DFT results

| Formula | Space group | Case | Theory | Remark | Result |
|---|---|---|---|---|---|
| As2Se3 | C2/m | interstitial Si | DD-RSH-CAM | a lower state may be missing; this method missed its lab check | trap level Et − Ev (0/+2) 0.67 eV; trap depth Ec − Et (0/+2) 0.27 eV |
| alpha-Al2O3 | R-3c | C on O's site, net spin 1 μB at charge +1 and 2 μB at charge 0 | r²SCAN | one charge is never the lowest (negative U); this method missed its lab check | trap level Et − Ev (0/+1) 1.88 eV; trap depth Ec − Et (0/+1) 5.27 eV |
| interstitial Ni in amorphous SrTiO3 | - | most stable site in each amorphous cell, cell-averaged | r2SCAN+rVV10 on r2SCAN geometries | not checked against measurements; a learned potential made the glass | trap level Et − Ev (+2/+3) 0.52 eV; trap level Et − Ev (+1/+2) 2.19 eV; trap level Et − Ev (0/+1) 2.83 eV |
| Co on B's site in free-standing monolayer h-BN | - | - | r2SCAN+rVV10 | such values missed their lab check | trap level Et − Ev (0/+1) -0.41 eV; ε(+1/0) vs. vacuum -6.45 eV; trap level Et − Ev (−1/0) 3.21 eV; ε(0/-1) vs. vacuum -2.83 eV |
| Lu-for-Mo substitution in a freestanding 2H-phase MoS2 monolayer | - | - | dielectric-dependent range-separated hybrid r2SCAN | such values missed their lab check | trap level Et − Ev (0/+1) 0.26 eV; trap depth Ec − Et (0/+1) 2.49 eV; ε(+1/0) vs. vacuum -6.40 eV; trap level Et − Ev (−1/0) 1.29 eV; trap depth Ec − Et (−1/0) 1.46 eV; ε(0/-1) vs. vacuum -5.37 eV |
| InAl7N8 | Cm | interstitial Pt, atomically ordered alloy | DD-RSH-CAM | a lower state may be missing; spin-orbit coupling matters here, and is left out; less sure for a partly filled d or f shell; a charge may not be stable; this method missed its lab check | trap level Et − Ev (+3/+4) 0.97 eV; trap depth Ec − Et (+3/+4) 4.25 eV; trap level Et − Ev (+2/+3) 1.11 eV; trap depth Ec − Et (+2/+3) 4.11 eV; trap level Et − Ev (+1/+2) 1.26 eV; trap depth Ec − Et (+1/+2) 3.96 eV |
| Ca on W's site in free-standing monolayer 2H-WS2 | - | - | dielectric-dependent range-separated hybrid r2SCAN | depends on the cell's size; such values missed their lab check | trap level Et − Ev (0/+1) 0.35 eV; trap depth Ec − Et (0/+1) 2.58 eV; ε(+1/0) vs. vacuum -6.08 eV |
| InAl3P4 | P-43m | Fe-for-Al substitution, atomically ordered alloy | r2SCAN with HSE06 band edges | less sure for a partly filled d or f shell; the host's gap may be too narrow; this method missed its lab check | trap level Et − Ev (−1/0) 1.33 eV; trap depth Ec − Et (−1/0) 1.08 eV |
| zircon (ZrSiO4) | - | interstitial Ta | HSE06 | a lower state may be missing; spin-orbit coupling matters here, and is left out; less sure for a partly filled d or f shell; the host's gap may be too narrow; this method missed its lab check | trap level Et − Ev (+2/+3) 3.70 eV; trap depth Ec − Et (+2/+3) 2.75 eV; trap level Et − Ev (+1/+2) 4.53 eV; trap depth Ec − Et (+1/+2) 1.92 eV; trap level Et − Ev (0/+1) 5.14 eV; trap depth Ec − Et (0/+1) 1.32 eV |
| tetragonal PbTiO3 | P4mm | Pd-for-Pb substitution | r2SCAN with HSE06 band edges | less sure for a partly filled d or f shell; the host's gap is unsure | trap level Et − Ev (−2/0) 2.25 eV; trap depth Ec − Et (−2/0) 0.81 eV |
| Ga on In's site beside a vacancy of Se in free-standing monolayer InSe | - | - | r2SCAN+rVV10 + SOC | such values missed their lab check | trap level Et − Ev (−1/0) 1.89 eV; trap depth Ec − Et (−1/0) 0.16 eV; ε(0/-1) vs. vacuum -4.35 eV; trap level Et − Ev (−2/−1) 2.60 eV; trap depth Ec − Et (−2/−1) -0.55 eV; ε(-1/-2) vs. vacuum -3.64 eV |
| Ga7AlAs8 | F-43m | Cr-for-Ga substitution, alloy with ordered site occupancy, 4a crystallographic site with 4 adjacent arsenic atoms, 2.46 Å away on average | r2SCAN with HSE06 band edges | spin-orbit coupling matters here, and is left out; less sure for a partly filled d or f shell; this method missed its lab check | trap level Et − Ev (0/+1) 0.34 eV; trap depth Ec − Et (0/+1) 1.15 eV; trap level Et − Ev (−1/0) 0.88 eV; trap depth Ec − Et (−1/0) 0.60 eV |
| t-Te | - | interstitial Al | DD-RSH-CAM | an unsure finite-size correction; a lower state may be missing; spin-orbit coupling matters here, and is left out; a charge may not be stable; this method missed its lab check | trap level Et − Ev (−1/+1) 0.34 eV; trap depth Ec − Et (−1/+1) 0.07 eV |
| Si2CN4 | Aea2 | Ag-for-C substitution | HSE06 | less sure for a partly filled d or f shell; the host's gap may be too narrow | trap level Et − Ev (0/+1) 1.44 eV; trap depth Ec − Et (0/+1) 4.34 eV; trap level Et − Ev (−1/0) 2.09 eV; trap depth Ec − Et (−1/0) 3.70 eV; trap level Et − Ev (−2/−1) 2.80 eV; trap depth Ec − Et (−2/−1) 2.98 eV |
| MgZn7Se8 | F-43m | Sc-for-Zn substitution, ordered compound, not a random alloy, Wyckoff site 4b, 4 × Se at d_avg = 2.47 Å | r2SCAN with HSE06 band edges + a polaron self-interaction correction | less sure for a partly filled d or f shell; the host's gap may be too narrow; this method missed its lab check | trap level Et − Ev (0/+1) 2.30 eV; trap depth Ec − Et (0/+1) 0.19 eV |
| zinc-blende CdTe | F-43m | interstitial Mg | DD-RSH-CAM + a hydrogenic model with r2SCAN's band mass | a lower state may be missing; spin-orbit coupling matters here, and is left out; this method missed its lab check | trap level Et − Ev (+1/+2) 1.91 eV; trap depth Ec − Et (+1/+2) 0.05 eV; trap level Et − Ev (0/+1) 1.95 eV; trap depth Ec − Et (0/+1) 0.01 eV |